First-principles data

| Compound | Space group | Functional | Result |
|---|---|---|---|
| tetragonal NbMoNi₁₄ | P4/mmm, tetragonal | DFT-r2SCAN | zz component of the Nb electric-field-gradient tensor in its principal axis system -0.65 ×10²¹ V/m²; electric field gradient asymmetry η at the niobium nucleus 0.00; Nb NQCC (absolute value) 5.04 MHz; highest Nb NQR frequency 0.840 MHz; zz component of the Mo electric-field-gradient tensor in its principal axis system 1.57 ×10²¹ V/m²; electric field gradient asymmetry η at the molybdenum nucleus 0.00 |
| La2Ir4AlGe3 | P-4m2 | DFT-r2SCAN | zz component of the La electric-field-gradient tensor in its principal axis system 4.40 ×10²¹ V/m²; electric field gradient asymmetry η at the lanthanum nucleus 0.06; La NQCC (absolute value) 21.9 MHz; highest La NQR frequency 4.69 MHz; zz component of the Al electric-field-gradient tensor in its principal axis system -0.95 ×10²¹ V/m²; electric field gradient asymmetry η at the aluminum nucleus 0.00 |
| ScIn2Br5 | C2/c | r2SCAN+rVV10 | zz component of the Sc electric-field-gradient tensor in its principal axis system 2.67 ×10²¹ V/m²; electric field gradient asymmetry η at the scandium nucleus 0.77; Sc NQCC (absolute value) 14.2 MHz; highest Sc NQR frequency 2.85 MHz; zz component of the In electric-field-gradient tensor in its principal axis system -3.81 ×10²¹ V/m²; electric field gradient asymmetry η at the indium nucleus 0.93 |
| tetragonal Ba₂Pd₃PtSb₄ | P4̄m2, tetragonal | DFT-r2SCAN | zz component of the Ba electric-field-gradient tensor in its principal axis system -0.72 ×10²¹ V/m²; electric field gradient asymmetry η at the barium nucleus 0.37; Ba NQCC (absolute value) 4.13 MHz; highest Ba NQR frequency 2.11 MHz |
| tetragonal SrY₂Ge₂ | P4/mbm, tetragonal | DFT-r2SCAN | zz component of the Ge electric-field-gradient tensor in its principal axis system 11.1 ×10²¹ V/m²; electric field gradient asymmetry η at the germanium nucleus 0.32; Ge NQCC (absolute value) 52.7 MHz; highest Ge NQR frequency 8.72 MHz |
| hexagonal Zn₂Ni₃O₈ | P6₃mc, hexagonal | r2SCAN+U | zz component of the Ni electric-field-gradient tensor in its principal axis system 6.38 ×10²¹ V/m²; electric field gradient asymmetry η at the nickel nucleus 0.23; Ni NQCC (absolute value) 25.0 MHz; highest Ni NQR frequency 12.6 MHz |
| orthorhombic Ag₂V₃TeS₆ | Amm2, orthorhombic | DFT-r2SCAN | zz component of the Ag electric-field-gradient tensor in its principal axis system -9.83 ×10²¹ V/m²; electric field gradient asymmetry η at the silver nucleus 0.31; zz component of the Te electric-field-gradient tensor in its principal axis system 81.3 ×10²¹ V/m²; electric field gradient asymmetry η at the tellurium nucleus 0.02 |
| monoclinic NaSnF₅ | C2/c, monoclinic | DFT-r2SCAN | zz component of the Na electric-field-gradient tensor in its principal axis system -1.09 ×10²¹ V/m²; electric field gradient asymmetry η at the sodium nucleus 0.55; Na NQCC (absolute value) 2.74 MHz; highest Na NQR frequency 1.44 MHz; zz component of the Sn electric-field-gradient tensor in its principal axis system 20.6 ×10²¹ V/m²; electric field gradient asymmetry η at the tin nucleus 0.14 |
| trigonal Y₃MgAl₂ | P3̄m1, trigonal | DFT-r2SCAN | zz component of the Mg electric-field-gradient tensor in its principal axis system -0.06 ×10²¹ V/m²; electric field gradient asymmetry η at the magnesium nucleus 0.00; Mg NQCC (absolute value) 0.292 MHz; highest Mg NQR frequency 0.088 MHz |
| rhombohedral ZnSnF₆ (zinc hexafluorostannate) | R3̄, rhombohedral | DFT-r2SCAN | zz component of the Zn electric-field-gradient tensor in its principal axis system -0.59 ×10²¹ V/m²; electric field gradient asymmetry η at the zinc nucleus 0.00; Zn NQCC (absolute value) 1.73 MHz; highest Zn NQR frequency 0.519 MHz; zz component of the Sn electric-field-gradient tensor in its principal axis system -0.89 ×10²¹ V/m²; electric field gradient asymmetry η at the tin nucleus 0.00 |
| monoclinic Ca₂Pt₂Ga | C2/c, monoclinic | DFT-r2SCAN | zz component of the Ca electric-field-gradient tensor in its principal axis system 2.99 ×10²¹ V/m²; electric field gradient asymmetry η at the calcium nucleus 0.91; Ca NQCC (absolute value) 2.95 MHz; highest Ca NQR frequency 0.576 MHz; zz component of the Ga electric-field-gradient tensor in its principal axis system -5.33 ×10²¹ V/m²; electric field gradient asymmetry η at the gallium nucleus 0.31 |
| rhombohedral YCl (yttrium monochloride) | R3̄m, rhombohedral | r2SCAN+rVV10 | zz component of the Y electric-field-gradient tensor in its principal axis system -2.18 ×10²¹ V/m²; electric field gradient asymmetry η at the yttrium nucleus 0.00; zz component of the Cl electric-field-gradient tensor in its principal axis system -0.15 ×10²¹ V/m²; electric field gradient asymmetry η at the chlorine nucleus 0.00; Cl NQCC (absolute value) 0.303 MHz; highest Cl NQR frequency 0.151 MHz |